Simulation summary

HgAl4 (space group P21/m), (001) surface; the study of adsorption in HSE06+D4 (starting from r²SCAN's structures); ΔE_ads of O (HSE06-D4) 2.66 eV